amorphous oxide of Ga and Zn in the atomic ratio 1:2, O atom (bonded to 4 Zn at 1.94 to 2.23 Å), undefected host, quenched structure no. 4 by r²SCAN (remark: such values missed their lab check; a learned potential made the glass; the sign means little, as η is near 1) => ¹⁷O quadrupole coupling C_Q (eQV_zz/h) -0.60 MHz, EFG asymmetry parameter η 0.99